A surface Mo atom (bonded to O and 10 Mo, and to C of the adsorbate; 1.0 Å below the adsorbate-free surface's top heavy atom) beside intact adsorbed tricarbonyl(2,3-dimethylbutadiene)ruthenium on 0.5 ML O(3-fold hollow)/Mo(110)-(2×1) (adsorbate coverage of 0.89 per nm²) was studied in RPBE ΔSCF on r2SCAN+rVV10 geometries (remark: its lab check passed, but had no case like this; at best metastable, as a reacted form is lower), where its Mo 3d5/2 binding energy (referenced to the Fermi level, calibrated to one measured line) equals 228.21 eV and its Mo 3d5/2 chemical shift referenced to the substrate's own Mo 3d5/2 line equals 0.32 eV.